{"formula": "CoP2O7", "sg": "P21", "xc": "r2SCAN+U", "DOS-weighted average of E − E_VBM over occupied Co 3d states [eV]": -3.69, "DOS-weighted average of E − E_VBM over occupied P 3p states [eV]": -5.35, "DOS-weighted average of E − E_VBM over occupied O 2p states [eV]": -3.02}
{"formula": "La8CoNiPt2", "sg": "P2/m", "xc": "r2SCAN meta-GGA", "V_zz at the Pt nucleus [×10²¹ V/m²]": -33.4, "η of the EFG at Pt": 0.70}
{"formula": "6H-CdI2", "sg": "P3m1", "case": "electron carriers", "xc": "HSE06+SOC", "peak thermoelectric power factor per relaxation time at 300 K [×10¹⁰ W/(m K² s)]": 9.3, "peak thermoelectric power factor per relaxation time at 600 K [×10¹⁰ W/(m K² s)]": 26, "peak thermoelectric power factor per relaxation time at 900 K [×10¹⁰ W/(m K² s)]": 48}
{"formula": "Ni5Rh2Pt5", "sg": "C2/m", "xc": "r2SCAN+SOC", "Rh orbital moment for magnetization along [0.24 0 1] [μ_B]": 0.073, "μ_orb of Rh (spins ∥ b) [μ_B]": 0.050}
{"formula": "Aurivillius-phase SrBi2Nb2O9", "sg": "Cmc21", "case": "O vacancy (V_O), site 4a at 0 0.3 0.46, in the growth that favours it most", "xc": "r2SCAN with HSE06 band edges", "remark": "further charges may be stable", "defect formation energy at mid-gap [eV]": -0.43}
{"formula": "chalcopyrite CuInTe2", "case": "antisite In on the Cu sublattice (In_Cu)", "xc": "HSE06 hybrid DFT", "remark": "further charges may be stable", "trap level E_t − E_v (2+/0) [eV]": 0.81, "trap depth E_c − E_t (2+/0) [eV]": 0.22}
{"formula": "Sc2PtB6", "sg": "Pbam", "xc": "r2SCAN meta-GGA", "V_zz at the Pt nucleus [×10²¹ V/m²]": -4.07, "η of the EFG at Pt": 0.17}
{"formula": "Ba5Pd2In", "sg": "I4/mcm", "xc": "r2SCAN meta-GGA", "In NQCC (absolute value) [MHz]": 57.6, "highest zero-field quadrupole resonance frequency of the In nuclei [MHz]": 9.60}
{"formula": "TiVFeRu", "sg": "P4mm", "xc": "r2SCAN+SOC", "MAE per unit volume [MJ/m³]": -0.050, "magneto-crystalline anisotropy energy E_MCA [meV per magnetic atom]": -0.0083}
{"formula": "Ag3NSeO3", "sg": "R3c", "case": "O on N's site", "xc": "r2SCAN with HSE06 band edges", "remark": "further charges may be stable; Its formation energy is below zero at every Fermi level, so either the crystal takes up this defect in bulk, or a competing phase that would limit it isn't listed", "trap depth E_c − E_t (+/-) [eV]": 0.49}
{"formula": "Mn2GeSe4", "sg": "Pnma", "xc": "r2SCAN meta-GGA", "paramagnetic Curie–Weiss temperature [K]": -293}
{"formula": "BaAu2Al2", "sg": "C2/c", "xc": "r2SCAN meta-GGA", "Au NQCC (absolute value) [MHz]": 469, "highest zero-field quadrupole resonance frequency of the Au nuclei [MHz]": 244}